Sn2Se3Te (Pmn2_1); HSE12s (remark: doubtful: the gap is so narrow that the bands may be inverted); harmonic mean of the directional hole effective masses 0.371 m₀
NiRhNb6 (Pm-3); SCAN; density of states N(E) averaged over approximately EF ± 0.4 eV 0.872 states/eV per atom
Cu7Au5 (C2/m); r²SCAN; density of states N(E) averaged over approximately EF ± 0.4 eV 0.274 states/eV per atom
CdMgSSe (P3m1), (11-20)-oriented surface, 6.3 Å film; mBEEF; E_vac − E_VBM 6.5 eV